Computed values

* quartz-type BO<sub>4</sub>P (#154): DFT (PBE) calculated least direct gap 7.13 eV
* CaGeSr (#62): hybrid DFT (HSE06) calculated least direct gap 0.88 eV